Computed values

Al$_{4}$Co$_{2}$Mn [R$\bar{3}$m, rhombohedral] by DFT-r2SCAN -> quadrupole coupling size (Co) 10.8 MHz, highest NQR line (Co) 2.31 MHz